Simulation summary

formula	space group	case	method	remark	theoretical lowest direct bandgap [eV]
trigonal As2 B1 Ga1	P3m1	(11-20) facet, 14.6 Å thick film	hybrid DFT (HSE06)	-	1.280
Ca3 N6 W2	-	(101) film, film thickness ~8 Å, plane indexed on the ordered lattice	DFT (r2SCAN)	-	1.263
monoclinic Ca2 O8 Sn1 Ti2	C2/m	(110) facet, 10.5 Å thick film	HSE12s	-	5.229
monoclinic Al1 In1 Te3	P2_1/c	(010) facet, 16.2 Å thick film	HSE12+SOC	doubtful: the cells may differ in a second way, such as a distortion that only some of them made, so their differences needn't come from the stated change	1.640